We ran RPBE//r²SCAN+rVV10 on the reaction O-Ni(acac)* + H2 → O-NiH* + Hacac (co-reactant's ligand exchange; following O-H* + Ni(acac)2 → O-Ni(acac)* + Hacac; the grafted Ni is bonded to one O and one OH of the surface) on α-cristobalite SiO₂(101) with 4.9 Q3 silanols (single Si-OH) per nm² (1.63 nm² simulation cell) (remark: not checked against measurements) and found that its adsorption energy of the reactant before it reacts (negative values mean binding) is 0.12 eV, its reaction energy after desorption of the gaseous product, relative to the separated reactants is 1.23 eV, its best-site reaction energy including product desorption, from separated reactants to separated products (best of the sites found) is 1.10 eV, its energy of the adsorbed products relative to the separated reactants, before desorption is 1.19 eV and its ΔE_des of the gaseous product is 0.04 eV.